| Formula | Space group | Method | Energy of mixing from CrCo2GaC and CrFe2GaC in the P4/mmm structure [meV/atom] | Poisson's ratio (Hill average) | Longitudinal speed of sound in a polycrystal [km/s] | Transverse speed of sound in a polycrystal [km/s] | Elastic Debye temperature [K] |
|---|---|---|---|---|---|---|---|
| Cr2Fe3CoGa2C2 | #69 | PBEsol | 0.461 | 0.267 | 7.087 | 3.999 | 603.9 |